When Sc<sub>4</sub>CoZn in F-43m is calculated with r2SCAN, the average Sc Bader charge is 1.14 e, the average Co Bader charge is -2.71 e and the average Zn Bader charge is -1.55 e.
When K<sub>4</sub>LiNp<sub>3</sub>O<sub>12</sub> in Im-3m is calculated with r2SCAN, the magnetic moment is 0.0 Bohr magnetons per atom.